{"formula": "cubic diamond (carbon)", "case": "F(i) defect", "xc": "HSE06", "d_min(F–C), q = +1 [angstrom]": 1.32, "d_min(F–C), q = 0 [angstrom]": 1.26, "d_min(F–C), q = -1 [angstrom]": 1.25}
{"formula": "beta-silicon carbide", "case": "F(i) defect", "xc": "DD-RSH-CAM", "remark": "this charge state isn't settled", "d_min(F–C), q = +1 [angstrom]": 1.49, "d_min(F–Si), q = -1 [angstrom]": 1.87}